Computed values

| formula | system | functional | remark | bond length r(C–Ti) in the defect centre [angstrom] |
|---|---|---|---|---|
| ferroelectric orthorhombic HfO2 | (Ti_Hf–C_O) defect complex, C1-symmetric defect at the 4-fold O site, q = -2 | RPBE at r²SCAN's lattice | - | 1.867 |
| m-ZrO2 | (Ti_Zr–C_O) defect complex, C1-symmetric defect at the 4-fold O site, q = -2 | PBEsol at r²SCAN's lattice | the structure may be metastable in r2SCAN | 1.891 |